Calculated properties

Q: What does PBEsol on r2SCAN+rVV10 geometries give for wurtzite AlN, 180° DW, (11-20) wall plane, V_N at the wall (the armchair inversion boundary, charge +3, one defect per 107 Å² of wall) (remark: not checked against measurements; uncorrected for its images' field, which can attract the wall)?
A: The binding energy to the wall (positive if they attract) is 0.313 eV and the size of its energy difference between the two domains is 0.000 eV.

Task: estimate the r²SCAN result for a Ga atom (bonded to 4 O at 1.84 to 1.92 Å) in reduced-density amorphous InGaZnO4 (ρ = 5.53 g cm⁻³) (defect-free, quenched sample 4) (remark: such values missed their lab check; a learned potential made the glass).
Answer: quadrupole coupling C_Q of ⁷¹Ga 13.3 MHz and field-gradient asymmetry η 0.44

Q: What does optB88-vdW//r2SCAN+rVV10 give for the reaction N-H* + MoCl5 → N-MoCl4* + HCl on amorphous Si3N4 bearing 4.3 fluorine atoms and 4.3 NH groups per square nanometer (1.16 nm² cell) (remark: not checked against measurements; its edge-sharing tetrahedra may be unusually reactive; one patch of a glass that a learned potential made; the slab has a lower form)?
A: The reaction energy (from the separated reactants to the adsorbed products) is -0.94 eV, the reaction energy (from the separated reactants to the separated products) is -0.49 eV and the desorption energy of the gaseous product is 0.45 eV.

Task: estimate the HSE06 result for a Hf atom (bonded to 6 O at 1.94 to 2.27 Å; 3.5 Å from the defect's centre; 1.2 Å into the amorphous HfO2 from the interface) at interstitial H (charge +1; 4.6 Å into the amorphous HfO2 from the interface) in a stack of amorphous SiO2 capped with amorphous HfO2 (remark: one small model of the interface).
Answer: intrinsic-atomic-orbital (IAO) charge of Hf (ground state) 1.62 e

Q: What does rev-vdW-DF2 give for oxygen adatom on a clean rhenium (0001) surface (coverage 0.95 per nm²)?
A: The shortest bond from adsorbate O to surface Re is 2.02 Å.

Task: estimate the RPBE result for C at an interstitial site in Al2Lu (Fd-3m, #227) (remark: not checked against measurements).
Answer: formation energy relative to that of C's most stable site (extreme Al-rich limit, where a native defect costs no energy) 0.00 eV, formation energy relative to that of C's most stable site (extreme Lu-rich limit, where a native defect costs no energy) 0.00 eV and formation energy relative to that of C's most stable site (chemical potentials midway between their two extremes) 0.00 eV

Q: What does HISS give for N on O's site in amorphous In-Zn oxide (In:Zn = 2:1) (at an O site originally bonded to In at 2.09 Å, In at 2.22 Å, In at 2.25 Å, Zn at 2.47 Å) (remark: a learned potential made the glass; not checked against measurements, and a related check on crystals missed; one site in one model; includes a lasting rearrangement of the glass)?
A: The transition level below conduction band (+1/-1) is 0.28 eV and the transition level above valence band (+1/-1) is 2.48 eV.

Q: What does r2SCAN+rVV10 give for B-doped wurtzite Al0.67Sc0.33N with B on 4.17% of cation sites (stress-free, one quasi-random Al30Sc16B2N48 cell) (remark: this method missed its lab check)?
A: The electromechanical coupling kt² is 23.0 %.

Q: What does PBEsol + Boltzmann transport with a constant mean free path give for LiBaGe2 (Pnma) (r2SCAN structure, axes b < a < c) (remark: not checked against measurements)?
A: The transverse orbital magnetoresistance Δρ/ρ (averaged over three axes, with field times mean free path at 100 T nm) is 0.88 %, the transverse orbital magnetoresistance Δρ/ρ (averaged over three axes, with field times mean free path at 1000 T nm) is 38 %, the longitudinal orbital magnetoresistance Δρ/ρ (averaged over three axes, with field times mean free path at 100 T nm) is 0.40 % and the longitudinal orbital magnetoresistance Δρ/ρ (averaged over three axes, with field times mean free path at 1000 T nm) is 14 %.

Q: What does transition-state theory on r2SCAN+rVV10 give for the reaction O-H* + Hf(NEtMe)4 → O-Hf(NEtMe)3* + HNEtMe (Hf(NEtMe)4 = tetrakis(ethylmethylamido)hafnium) at a full inhibitor layer of butanethiol (bound by BuSH + OH* → C4H9S* + H2O; 3.3 per nm²), less one molecule per cell, on a-HfO2 (6.7 OH/nm²) (1.19 nm² cell, gas at 10 Pa) (remark: not checked against measurements; one patch of a glass that a learned potential made; with estimated vibrations)?
A: The log10 of the net rate per site in s⁻¹, ignoring competing reactions (150 °C) is 4.1, the log10 of the net rate per site in s⁻¹, ignoring competing reactions (250 °C) is 3.6 and the log10 of the net rate per site in s⁻¹, ignoring competing reactions (350 °C) is 2.2.

Q: What does RPBE//rev-vdW-DF2 give for adsorbed Ti(CH3)Cl3 + adsorbed H → adsorbed TiCl3 + adsorbed CH4 on Si-terminated C54-TiSi2(111) (remark: this method puts whole depositions too far uphill)?
A: The reaction energy (each species adsorbed separately) is -0.81 eV.

Task: estimate the rev-vdW-DF2//r2SCAN+rVV10 result for the reaction Ru(tmm)(CO)3 → C7H5O3Ru* + H* (by C-H scission; Ru(tmm)(CO)3 = tricarbonyl(trimethylenemethane)ruthenium) at a full inhibitor layer of trimethoxy(propyl)silane (bound by Si(nPr)(OMe)3 → SiC5H13O2* + CH2O* + ½ H2; 2.0 per nm²) on Mo(110) (clean surface) (1.54 nm² cell) (remark: not checked against measurements; an unconfirmed saddle).
Answer: transition-state energy (relative to the separated reactants) 0.44 eV, activation barrier (from the adsorbed state) 1.03 eV and shift of the transition-state energy by the inhibitor (inhibited less uninhibited surface, each at its best site) 5.05 eV

Q: What does RPBE//rev-vdW-DF2 give for the reaction AlH2(MeCp)* → AlH2* + (MeCp)* on Al/Sc-terminated Al3Sc(111) (remark: DFT didn't follow the whole path)?
A: The activation barrier from the adsorbed reactant is 0.66 eV and the energy of the transition state relative to the gas-phase reactant is -0.29 eV.

Task: estimate the rev-vdW-DF2 result for substitutional Hf at the Si site 4.2 Å below the Si-terminated (011) surface of MnP-type RhSi (axes b < a < c) (remark: a whole plane shifted sideways, so it may depend on the slab's size).
Answer: height of Hf above the clean surface's top atoms -4.24 Å, displacement of Hf from the lattice site 0.59 Å, distance from Hf to the nearest Rh 2.50 Å, distance from Hf to the nearest Si 2.86 Å, Bader charge of Hf 1.56 e and largest displacement of a host atom 0.67 Å

Task: estimate the r2SCAN ΔSCF on r2SCAN+rVV10 geometries result for an O atom (in CH3Cl3MoO; bonded to C and Mo) of the adsorbed product of the step O-MoCl4* + MeOH → O-MoCl3(OMe)* + HCl (earlier: MoCl5 binds at O-H and loses Cl as HCl) on hydroxylated α-cristobalite SiO2(101) (single silanols, 4.9 OH/nm²) (coverage 0.61 per nm²) (remark: its lab check passed, but had no case like this; the product may have lower forms).
Answer: core-level O 1s binding energy (from the vacuum level of the adsorbate-free surface, calibrated to one measured line) 538.13 eV, core-level O 1s binding-energy shift (relative to the substrate's own line) 0.16 eV, initial-state part of the O 1s shift (relative to the substrate's own line) 1.57 eV and final-state (screening) part of the O 1s shift (relative to the substrate's own line) -1.41 eV

Q: What does RPBE//rev-vdW-DF2 give for the H-transfer step from adsorbed CCCHCHCHCC to the Ru(10-15) surface, CCCHCHCHCC* → CCCHCCHCC* + H*?
A: The activation barrier from the adsorbed reactant is 1.63 eV.

Task: estimate the r2SCAN+rVV10 result for the reaction pyridine → C5H4N* + H* (by C-H scission, on the surface's metal atoms) on pristine (100) surface of TiN (1.16 nm² cell) (remark: this method missed its lab check on barriers; its electronic state is in doubt).
Answer: activation barrier (from the adsorbed state) 1.31 eV and transition-state energy (relative to the separated reactants) -0.03 eV

Task: estimate the r²SCAN result for the Σ67 (337)[1-10] symmetric tilt grain boundary in rock-salt TaC (remark: not checked against measurements).
Answer: work of separation to the crystal's plain, relaxed faces 4.03 J/m² and work of cleaving the perfect crystal on the boundary's planes 6.42 J/m²

Q: What does r2SCAN+rVV10 give for tetragonal (P42/nmc) HfO2 with uncompensated vacancies on 3.12% of the O sites (stress-free, Hf32O62 cell)?
A: The mean Bader charge of Hf is 2.66 e and the mean Bader charge of O is -1.37 e.

Task: estimate the PBEsol + non-self-consistent spin-orbit coupling on rescaled r2SCAN geometries result for a freestanding 1.09-nm-thick (110)-oriented thin film of iridium (Fm-3m, #225) (8 atomic layers, with 9.5 N atoms/nm² adsorbed in an ordered layer on the top face).
Answer: density of states at the Fermi level (per atom of the conductor) 1.14 states/(eV atom)

Task: estimate the ωB97X-D3(BJ) result for the gas-phase abstraction SiHCl3 + Cl → SiCl3 + HCl.
Answer: Si-H distance (reacting bond in the first reactant) 1.47 Å, Si-H Mayer bond order (reacting bond in the first reactant) 0.94 and Hirshfeld charge on the Si in the first reactant 0.35 e

Task: estimate the r2SCAN+rVV10 result for an isolated slab with 5 metal-atom layers built from bulk ferroelectric Pca21 ZrO2 in the (111) orientation (polar axis c, with 4 H2O taken up on each face and 1 × (H⁺ taken off on the positive face and H⁺ added on the negative face) per 46 Å² cell) (remark: not checked against measurements).
Answer: effective coordination number in cation layer 1 (counted from the polarization's positive face) 6.9, effective coordination number in cation layer 2 (counted from the polarization's positive face) 6.7, effective coordination number in cation layer 3 (counted from the polarization's positive face) 6.8, effective coordination number in cation layer 4 (counted from the polarization's positive face) 6.7 and effective coordination number in cation layer 5 (counted from the polarization's positive face) 6.7

Q: What does transition-state theory on RPBE//r2SCAN+rVV10 give for the reaction PH2C(CH3)3(g) → PHC(CH3)3* + H* (dissociative adsorption; PHC(CH3)3 goes to the Ga atom and H to the As atom) at a threefold atom at the trench's edge and the dimer atom that it bears (bare Ga and bare As) on clean GaAs(001)-β2(2×4) (2.55 nm² cell) (remark: r2SCAN+rVV10 missed its lab check on barriers)?
A: The log10 of the rate constant of crossing the barrier in s⁻¹ (from the adsorbed state, 400 °C) is 4.8, the log10 of the rate constant of crossing the barrier in s⁻¹ (from the adsorbed state, 550 °C) is 6.3 and the log10 of the rate constant of crossing the barrier in s⁻¹ (from the adsorbed state, 700 °C) is 7.3.

Q: What does HSE06 on r2SCAN geometries give for 1.3×10²¹ cm⁻³ Ge-doped SiC (polytype 4H, P63mc, Si-site dopant fraction 2.78%) (periodic array of neutral dopants, site beside 4 C (hexagonal), at the undoped r2SCAN lattice, site symmetry 3m, no spin-orbit coupling) (remark: not checked against measurements; another form is close in energy, and other methods may prefer it)?
A: The number of free carriers per dopant in the host's bands is 0.00 and the calculated gap between the doped cell's filled and empty bands (at the sampled k-points) is 3.144 eV.

Task: estimate the r2SCAN ΔSCF result for a pair made of H at an interstitial site and a lattice vacancy in diamond cubic silicon (Fd-3m, #227) (charge +1, atom: Si with 1 H at 1.48 Å and 3 Si at 2.34 Å, 1.5 Å from the defect) (remark: such values missed their lab check; one k-point can split like atoms by about 0.3 eV; the frozen core may make Si's shifts 10 to 20% too large).
Answer: initial-state part of the Si 2p shift (relative to the perfect crystal) -0.09 eV and final-state (screening) part of the Si 2p shift (relative to the perfect crystal) 0.15 eV

Q: What does r²SCAN give for interstitial B at the (101)[010] symmetric tilt grain boundary in θ-CuAl2 (1.08 solute atoms per nm²) (remark: not checked against measurements; a lower structure of the clean boundary exists)?
A: The segregation energy from the same sort of site in bulk CuAl2 (negative if bound) (most stable site) is -0.39 eV.

Q: What does RPBE//rev-vdW-DF2 give for Mo(NH2)Br* decomposition to Mo(NH)Br* + H* over Mo/N-terminated β-Mo2N(001) (remark: the program warned about an electronic state)?
A: The activation barrier from the adsorbed reactant is 1.27 eV.

Q: What does RPBE give for the coincidence interface of Cu(111) with N-terminated TiN(111) (matched at 4:3 surface cells, rotated by 30°, TiN strained by -2.4% and -2.4%) (remark: not checked against measurements; an idealized interface)?
A: The work of cleaving inside the Cu, leaving its interfacial layer attached is 2.55 J/m².

Task: estimate the PBEsol result for N at an interstitial site in Ru2Si (Pnma, #62) (remark: not checked against measurements).
Answer: formation energy relative to that of N's most stable site (extreme Ru-rich limit, where a native defect costs no energy) 0.00 eV, formation energy relative to that of N's most stable site (extreme Si-rich limit, where a native defect costs no energy) 0.00 eV and formation energy relative to that of N's most stable site (chemical potentials midway between their two extremes) 0.00 eV

Q: What does r²SCAN give for MgIr3Si7 (R-3c) (r2SCAN structure)?
A: The product ρλ of resistivity and mean free path (constant mean free path, along a) is 26.5 ×10⁻¹⁶ Ω m², the product ρλ of resistivity and mean free path (constant mean free path, along c) is 28.0 ×10⁻¹⁶ Ω m² and the product ρλ of resistivity and mean free path (constant mean free path, from the conductivity's mean over directions) is 27.0 ×10⁻¹⁶ Ω m².

Task: estimate the PBEsol result for perovskite BaSnO3 ((001) film at -2% biaxial strain, space group I4/mcm) (remark: not checked against measurements).
Answer: calculated band gap 1.33 eV

Q: What does HSE06-D3//r2SCAN+rVV10 give for CO2 adsorbed on amorphous Al2O3 with 7.2 OH per nm² (coverage 0.90 per nm², intact) (remark: not checked against measurements; one small patch, and a learned potential made the glass; the surface is metastable, as it has a lower form; at best metastable, as a reacted form is lower in r2SCAN+rVV10)?
A: The adsorption energy (negative if bound) is -0.48 eV.